Calculated properties

- Au2Cu3NiSn2 [Amm2]: DFT (PBEsol) Θ_D (elastic) 203.0 K
- CdCu2I4 [I-42m]: DFT (PBEsol) enthalpy of formation -0.49 eV/atom
- Mn2Ag2AsS6 [C2/m], ferromagnetic order: DFT (PBEsol) DOS near E_F (about ±0.4 eV) 0.531 states/eV per atom, spin polarization P close to the Fermi level -55.80 %, maximum site-projected spin moment 1.665 μ_B
- Fe14CoPt [I4/mmm]: EAM (force field) elastic tensor component C44 124.8 GPa, isotropic Poisson ratio (VRH) 0.306, polycrystalline longitudinal elastic wave velocity v_l 5.659 km/s, isotropic aggregate V_S 2.990 km/s, Θ_D (elastic) 439.7 K